According to MN12-SX, hexagonal AuCaAs (P-6m2) ([1-100] axis strained uniaxially by +4.5%) has a density of states N(E) averaged over approximately E_F ± 0.2 eV of 0.145 states/eV per atom.
At the DFT (LDA) level, triclinic Al5Mg (P1) shows a density of states N(E) averaged over approximately E_F ± 0.2 eV of 0.395 states/eV per atom.
At the DFT-PBEsol level, NbNi3 (Pmmn) (-2% uniaxial strain along [010]) shows a density of states N(E) averaged over approximately E_F ± 0.2 eV of 0.634 states/eV per atom, a total energy per atom referenced to zero strain of 4.930 meV/atom and a stress along the uniaxial loading direction (positive for tension) of -6.879 GPa.
At the PBEsol+SOC level, orthorhombic NbW3C2N2 (Pmm2) (in the Ta3NbC2N2 lattice) shows a density of states N(E) averaged over approximately E_F ± 0.2 eV of 0.290 states/eV per atom.
At the rSCAN level, cubic ZnCu2Ti (Fm-3m) shows a density of states N(E) averaged over approximately E_F ± 0.2 eV of 0.389 states/eV per atom and a mean magnitude of the group velocity on the Fermi surface of 4.716 10⁵ m/s.
At the rMS-RPBEl level, trigonal TiSc2N3 (P-3m1) (in the Sc2HfN3 lattice) shows a density of states N(E) averaged over approximately E_F ± 0.2 eV of 0.249 states/eV per atom.
At the optB86b-vdW level, cubic AlIr7 (Fm-3m) shows a density of states N(E) averaged over approximately E_F ± 0.2 eV of 0.790 states/eV per atom, a G_H of 196.6 GPa, a VRH Young's modulus of 492.8 GPa, a second-order elastic constant C11 of 524.8 GPa, a second-order elastic constant C12 of 236.6 GPa and a second-order elastic constant C44 of 242.1 GPa.
At the DFT (LDA) level, rhombohedral Cu3Hg2S3Te2 (R3m) shows a density of states N(E) averaged over approximately E_F ± 0.2 eV of 0.617 states/eV per atom.